Computed values

* MgLi2SiTe4 [I-42m]: r2SCAN volume per atom 30.3 Å3/atom
* ordered Zn0.5Cd0.5Se2 [P21/c]: SevenNet-l3i5 (machine-learned potential) volume per atom 23.5 Å3/atom